dimerized Si(100) (2×1) fully covered by OH/H pairs, one per dimer, with the OH groups in line along one side of the row, surface Si atom (bonded to O and 2 Si, and to O of the adsorbate; 1.4 Å below the adsorbate-free surface's top heavy atom) beside reacted MeCHO (inserted into a surface Si-Si bond), adsorbed at an areal density of 0.85/nm² / r2SCAN ΔSCF on r2SCAN+rVV10 geometries (remark: other products may be lower) / E$_{B}$(Si 2p3/2) (adsorbate-free surface E$_{vac}$ = 0, calibrated to one experimental line) 105.21 eV / Si 2p3/2 core-level shift with respect to the substrate line 1.64 eV / initial-state contribution to the substrate-referenced silicon 2p3/2 binding-energy shift 0.88 eV / relaxation contribution to the Si 2p3/2 chemical shift with respect to the substrate peak 0.76 eV
CoSi$_{2}$(111) without adsorbates, its outer trilayer consisting of one Co plane between two Si planes, surface Si atom (bonded to 3 Co and 3 Si, and to Cl of the adsorbate; level with the adsorbate-free surface's top heavy atom) beside reacted Si2Cl6 (split into Cl5Si2 (on Co) and Cl (on Co and Si)), adsorbed at an areal density of 0.91/nm² / RPBE ΔSCF on r2SCAN+rVV10 geometries (remark: its lab check passed, but had no case like this; other products may be lower) / Si 2p3/2 XPS peak position on a Fermi-referenced binding-energy scale calibrated with one measured line 99.68 eV / Si 2p3/2 core-level shift with respect to the substrate line 0.19 eV
clean (010)-oriented NiSi surface (Pnma convention, b shorter than a and c), surface Si atom (bonded to 4 Ni and Si, and to N of the adsorbate; level with the adsorbate-free surface's top heavy atom) beside intact adsorbed HNEtMe, adsorbed at an areal density of 0.89/nm² / r2SCAN ΔSCF on r2SCAN+rVV10 geometries (remark: its lab check passed, but had no case like this; the thin slab distorts; the surface is metastable, as it has a lower form) / Si 2p3/2 XPS peak position on a Fermi-referenced binding-energy scale calibrated with one measured line 99.81 eV / Si 2p3/2 core-level shift with respect to the substrate line 0.24 eV / initial-state contribution to the substrate-referenced silicon 2p3/2 binding-energy shift 0.15 eV / relaxation contribution to the Si 2p3/2 chemical shift with respect to the substrate peak 0.09 eV
SiO$_{2}$(101) (α-cristobalite, single SiOH: 4.9 nm⁻²), Si atom (in a molecule with no bond to the surface; bonded to 4 O) of intact adsorbed Si(OEt)4, adsorbed at an areal density of 0.61/nm² / r2SCAN ΔSCF on r2SCAN+rVV10 geometries (remark: its lab check passed, but had no case like this) / E$_{B}$(Si 2p3/2) (adsorbate-free surface E$_{vac}$ = 0, calibrated to one experimental line) 108.39 eV / Si 2p3/2 core-level shift with respect to the substrate line -0.26 eV / initial-state contribution to the substrate-referenced silicon 2p3/2 binding-energy shift -0.19 eV / relaxation contribution to the Si 2p3/2 chemical shift with respect to the substrate peak -0.07 eV